Computed values

1. amorphous 1:4:1 indium-gallium-zinc oxide, O atom (bonded to 2 Ga and 1 Zn; 3.35 Å from the defect) at an O vacancy (charge 0; the missing O was bonded to 1 In, 2 Ga and 1 Zn; nearest metals Ga at 1.5 Å, Zn at 1.7 Å, Ga at 2.3 Å, In at 2.3 Å and Ga at 3.5 Å): r2SCAN meta-GGA (remark: such values missed their lab check; a learned potential made the glass) ¹⁷O QCC (C_Q) 4.32 MHz, η (EFG) 0.75